Calculated properties

HSE06 predicts that an O atom (bonded to 4 Hf at 2.06 to 2.47 Å; 3.6 Å into the amorphous HfO2 from the SiO2/HfO2 interface nearest the channel's upper face) in a stack of (001) silicon with HfO2 over a nitrogen-containing SiO2 interlayer (remark: one small model of the interface) has a ground-state O partial charge from intrinsic atomic orbitals of -0.79 e.
HSE06 predicts that an O atom (bonded to 2 Si at 1.61 to 1.65 Å with an angle of 152°; 4.2 Å from the defect's centre; 0.9 Å into the amorphous SiO2 from the interface) at interstitial H (charge -1; 0.6 Å into the amorphous SiO2 from the interface) in a stack of SiO2 on Si(111) (remark: one small model of the interface; a lower structure may be missing) has a ground-state O partial charge from intrinsic atomic orbitals of -0.91 e.